Calculated properties

Formula; Case; Functional; Remark; Result
the reaction CHCHCHCHCCH* → CHCCHCHCCH* + H* on Mo(111); -; harmonic transition-state theory on RPBE//rev-vdW-DF2; -; "log10(kf/s⁻¹) at 200 °C 9.9; log10(kf/s⁻¹) at 300 °C 10.4; log10(kf/s⁻¹) at 400 °C 10.8; log₁₀(k_−1/s⁻¹), reverse step, per site with θ = 1 for each reacting adsorbate, T = 300 °C 2.0"
the reaction Ru(hfac)2(CO)2* + O* → Ru(hfac)(CO)2* + CF3C(O)2CHC(CF3)O* on Ru(0001); hfac: hexafluoroacetylacetonate; harmonic transition-state theory on optB88-vdW//rev-vdW-DF2; "the same calculation in rev-vdW-DF2 missed its lab check on barriers; only an estimate, as no saddle converged"; "lg(kf/s⁻¹) at 200 °C, site-normalised, unit coverages -5.4; lg(kf/s⁻¹) at 300 °C, site-normalised, unit coverages -1.7; lg(kf/s⁻¹) at 400 °C, site-normalised, unit coverages 1.0; log₁₀(k_−1/s⁻¹), reverse step, per site with θ = 1 for each reacting adsorbate, T = 300 °C -4.7"
the reaction Rh(C2H4)2(Cp)* → Rh(cyclo[CCHCHCHCH])(C2H4)2* + H* on Rh(111) precovered with 5.1 H per nm²; 1.57 nm² cell; harmonic transition-state theory on rev-vdW-DF2; "this method missed its lab check on clean surfaces' barriers; may be too fast, as any rise to the separated fragments isn't counted"; "log10(kf/s⁻¹) at 200 °C 8.0; log10(kf/s⁻¹) at 300 °C 8.9; log10(kf/s⁻¹) at 400 °C 9.6"
reaction Ir(EtCp)(CO)2* → Ir(CO)2* + (EtCp)* on Ir(111); -; harmonic transition-state theory on optB88-vdW//rev-vdW-DF2; the same calculation in rev-vdW-DF2 missed its lab check on barriers; "log10(kf/s⁻¹) at 200 °C 8.7; log10(kf/s⁻¹) at 300 °C 9.5; log10(kf/s⁻¹) at 400 °C 10.0; log₁₀(k_−1/s⁻¹), reverse step, per site with θ = 1 for each reacting adsorbate, T = 300 °C 6.9; log10 of the fraction of gas-phase collisions with the surface that lead to reaction at 300 °C 0.0"
conversion of Al(N(CH3)2)2 and Ta(CH3)3Cl2 into Al(N(CH3)2)2Cl and Ta(CH3)3Cl (all adsorbed) on the aluminum-terminated (110) face of Al3Ta; -; harmonic transition-state theory on r2SCAN+rVV10//rev-vdW-DF2; "the same calculation in rev-vdW-DF2 missed its lab check on barriers; an adsorbed state has a lower form, perhaps behind a barrier; the program warned about an electronic state; a lower minimum lies just before the saddle"; "lg(kf/s⁻¹) at 200 °C, site-normalised, unit coverages 13.0; lg(kf/s⁻¹) at 300 °C, site-normalised, unit coverages 13.1; lg(kf/s⁻¹) at 400 °C, site-normalised, unit coverages 13.1"